DFT results

With DFT-PBEsol, we obtain for the solute Mo on the (100) surface of Cu in Fm-3m (unreconstructed, with the step along [011], on the vicinal (9 -1 1) surface with terraces 11.4 Å wide, one Mo per 7.6 Å of step, with Mo as an adatom on the terrace) a height relative to the unrelaxed terrace of 1.70 Å and a minimum Mo-Cu distance of 2.50 Å.
Calculations on the solute element Au at the (111)-oriented free surface of Ni in No. 225 (Au adsorbed at a terrace fcc site, one atom every 7.3 Å along the step direction, unreconstructed stepped (332) surface with 11.3 Å wide terraces separated by close-packed, {111}-microfaceted B steps) with DFT-PBEsol yield a height relative to the unrelaxed terrace of 2.00 Å and a minimum Au-Ni distance of 2.49 Å.
With DFT-PBEsol, we obtain for the solute element Ru at the (110)-oriented free surface of Mo in No. 229 (Ru embedded in the topmost layer midway between steps, replacing one Mo, Ru–Ru spacing 8.1 Å parallel to the steps, which run along [1-11] between 11.5 Å terraces on non-reconstructed vicinal (5 4 -1)) a height relative to the unrelaxed terrace of -0.20 Å and a minimum Ru-Mo distance of 2.57 Å.
With DFT-PBEsol, we obtain for the solute element Cu at the (0001)-oriented free surface of Ru in No. 194 (unreconstructed vicinal (01-19) surface, close-packed A-type step (square microfacet), alternating A and B steps, average terrace width 10.5 Å, one Cu per 8.1 Å of step length, Cu adatom at an fcc hollow site on the terrace) a height relative to the unrelaxed terrace of 1.91 Å and a minimum Cu-Ru distance of 2.51 Å.
Calculations on adsorbed Cl* on the (111) facet of Ag in No. 225 (Cl adsorbed in the fcc site at the terrace center, coordinated to 3 terrace Ag atoms, on unreconstructed stepped (557) with 14.1 Å terraces and close-packed, square-microfacet A steps, one Cl every 8.6 Å along the step direction) with DFT-PBEsol yield a height relative to the unrelaxed terrace of 1.94 Å and a minimum Cl-Ag distance of 2.59 Å.